Simulation summary

crystal	symmetry	functional	result
lithium rhodium plutonium sulfide Li₃Rh₂PuS₆	C2/m	DFT-r2SCAN	normalized first moment of the occupied S 3p projected density of states about the VBM -4.05 eV
TlNb2PS10	Pc	r²SCAN+rVV10	normalized first moment of the occupied S 3p projected density of states about the VBM -3.66 eV
rubidium gadolinium manganese telluride RbGdMnTe₃	Cmcm	r²SCAN+rVV10	normalized first moment of the occupied Mn 3d projected density of states about the VBM -2.85 eV; electron occupation of the 5s subshell per tellurium atom 1.8; normalized first moment of the occupied Te 5s projected density of states about the VBM -10.20 eV; electron occupation of the 5p subshell per tellurium atom 4.8; normalized first moment of the occupied Te 5p projected density of states about the VBM -1.72 eV
cesium yttrium iron sulfide CsYFeS₃	P2₁/m	r²SCAN+rVV10	normalized first moment of the occupied S 3p projected density of states about the VBM -3.22 eV
K4Sn3Se8	Ccce	r²SCAN+rVV10	normalized first moment of the occupied Se 4p projected density of states about the VBM -1.55 eV
CuAl₂AsSe₂	I4̄m2	DFT-r2SCAN	normalized first moment of the occupied As 4p projected density of states about the VBM -3.40 eV; electron occupation of the 4p subshell per selenium atom 4.7; normalized first moment of the occupied Se 4p projected density of states about the VBM -3.87 eV
TlAtBr4	C2/c	r²SCAN+rVV10	normalized first moment of the occupied Br 4p projected density of states about the VBM -2.13 eV
lanthanum silver arsenide La₂Ag₂As₃	C2/m	DFT-r2SCAN	normalized first moment of the occupied As 4s projected density of states about the VBM -10.67 eV; electron occupation of the 4p subshell per arsenic atom 3.8; normalized first moment of the occupied As 4p projected density of states about the VBM -2.61 eV
manganese gallium sulfide MnGa₂S₄	Pm	DFT-r2SCAN	normalized first moment of the occupied S 3p projected density of states about the VBM -3.21 eV
SrAgSbSe₃	P2₁/m	r²SCAN+rVV10	normalized first moment of the occupied Se 4p projected density of states about the VBM -2.50 eV
barium lead magnesium bromide BaPbMgBr₆	P3̄1c	r²SCAN+rVV10	normalized first moment of the occupied Br 4p projected density of states about the VBM -1.51 eV
potassium lead bismuth chloride KPbBiCl₆	P3̄1c	r²SCAN+rVV10	normalized first moment of the occupied Bi 6s projected density of states about the VBM -8.82 eV; electron occupation of the 6p subshell per bismuth atom 1.8; electron occupation of the 3p subshell per chlorine atom 5.5; normalized first moment of the occupied Cl 3p projected density of states about the VBM -1.71 eV
Rb₂ZrIBr₅	I4mm	r²SCAN+rVV10	normalized first moment of the occupied Br 4p projected density of states about the VBM -1.90 eV
CsCuHfTe₂Se	P2₁/m	r²SCAN+rVV10	normalized first moment of the occupied Te 5s projected density of states about the VBM -11.69 eV; electron occupation of the 5p subshell per tellurium atom 4.7; normalized first moment of the occupied Te 5p projected density of states about the VBM -3.13 eV; electron occupation of the 4p subshell per selenium atom 4.7; normalized first moment of the occupied Se 4p projected density of states about the VBM -3.70 eV
aluminum chromium vanadium sulfide AlCr₃VS₈	R3m	DFT-r2SCAN	normalized first moment of the occupied S 3p projected density of states about the VBM -3.17 eV
potassium lanthanum bismuth sulfide K₃La₂BiS₆	C2/m	r²SCAN+rVV10	normalized first moment of the occupied Bi 6s projected density of states about the VBM -9.24 eV; electron occupation of the 6p subshell per bismuth atom 2.1; electron occupation of the 3p subshell per sulfur atom 4.9; normalized first moment of the occupied S 3p projected density of states about the VBM -1.16 eV
Rb₂SnIBr₅	I4mm	r²SCAN+rVV10	normalized first moment of the occupied I 5p projected density of states about the VBM -1.11 eV; electron occupation of the 4p subshell per bromine atom 5.4; normalized first moment of the occupied Br 4p projected density of states about the VBM -1.67 eV
thallium silver manganese bromide Tl₂AgMnBr₅	Cmc2₁	r²SCAN+U+rVV10	normalized first moment of the occupied Mn 3d projected density of states about the VBM -3.79 eV; electron occupation of the 4p subshell per bromine atom 5.5; normalized first moment of the occupied Br 4p projected density of states about the VBM -2.32 eV
thallium mercury manganese chloride TlHg₂MnCl₈	P1̄	r²SCAN+U+rVV10	normalized first moment of the occupied Mn 3d projected density of states about the VBM -3.52 eV; electron occupation of the 3p subshell per chlorine atom 5.5; normalized first moment of the occupied Cl 3p projected density of states about the VBM -1.85 eV
potassium sodium uranium telluride K₂NaUTe₄	P2/m	r²SCAN+rVV10	normalized first moment of the occupied Te 5s projected density of states about the VBM -9.85 eV; electron occupation of the 5p subshell per tellurium atom 4.7; normalized first moment of the occupied Te 5p projected density of states about the VBM -1.38 eV
rubidium lithium uranium chloride Rb₂LiUCl₆	Fm3̄m	r²SCAN+U	normalized first moment of the occupied Cl 3p projected density of states about the VBM -4.27 eV
cesium lutetium copper telluride CsLu₃Cu₂Te₆	C2/m	r²SCAN+rVV10	normalized first moment of the occupied Cu 3d projected density of states about the VBM -2.54 eV; electron occupation of the 5s subshell per tellurium atom 1.7; normalized first moment of the occupied Te 5s projected density of states about the VBM -11.33 eV; electron occupation of the 5p subshell per tellurium atom 4.6; normalized first moment of the occupied Te 5p projected density of states about the VBM -2.84 eV
rubidium tin sulfide RbSnS₄	P2₁/c	r²SCAN+rVV10	normalized first moment of the occupied S 3p projected density of states about the VBM -2.71 eV
Cs₂SnBr₂Cl₂	I4/mmm	r²SCAN+rVV10	normalized first moment of the occupied Br 4p projected density of states about the VBM -2.81 eV; electron occupation of the 3p subshell per chlorine atom 5.6; normalized first moment of the occupied Cl 3p projected density of states about the VBM -4.07 eV
ordered TlHg₀.₅Zn₀.₅Cl₃	C2/m	r²SCAN+rVV10	normalized first moment of the occupied Zn 3d projected density of states about the VBM -5.46 eV; electron occupation of the 3p subshell per chlorine atom 5.6; normalized first moment of the occupied Cl 3p projected density of states about the VBM -1.83 eV
CsTl2MoCl8	P2/m	r²SCAN+U+rVV10	normalized first moment of the occupied Mo 4d projected density of states about the VBM -3.16 eV; electron occupation of the 3p subshell per chlorine atom 5.4; normalized first moment of the occupied Cl 3p projected density of states about the VBM -2.57 eV
Rb₂Ge₂Se₅	C2/c	r²SCAN+rVV10	normalized first moment of the occupied Se 4p projected density of states about the VBM -1.84 eV
Tl₂CuGeBr₅	Cmc2₁	r²SCAN+rVV10	normalized first moment of the occupied Ge 4s projected density of states about the VBM -7.41 eV; electron occupation of the 4p subshell per germanium atom 1.6; electron occupation of the 4p subshell per bromine atom 5.3; normalized first moment of the occupied Br 4p projected density of states about the VBM -3.49 eV
RbSnGeCl₅	C2/c	r²SCAN+rVV10	normalized first moment of the occupied Ge 4s projected density of states about the VBM -6.15 eV; electron occupation of the 4p subshell per germanium atom 1.6; electron occupation of the 3p subshell per chlorine atom 5.5; normalized first moment of the occupied Cl 3p projected density of states about the VBM -2.92 eV
SrLaCuTe₂Se	Cmcm	r²SCAN+rVV10	normalized first moment of the occupied Te 5s projected density of states about the VBM -10.51 eV; electron occupation of the 5p subshell per tellurium atom 4.9; normalized first moment of the occupied Te 5p projected density of states about the VBM -2.09 eV; electron occupation of the 4p subshell per selenium atom 4.9; normalized first moment of the occupied Se 4p projected density of states about the VBM -2.94 eV
cobalt plutonium bromide Co₂PuBr₈	C2/m	r²SCAN+U+rVV10	normalized first moment of the occupied Br 4p projected density of states about the VBM -2.03 eV
Ba2InTe4	P-1	r²SCAN+rVV10	normalized first moment of the occupied Te 5s projected density of states about the VBM -10.22 eV; electron occupation of the 5p subshell per tellurium atom 4.9; normalized first moment of the occupied Te 5p projected density of states about the VBM -1.69 eV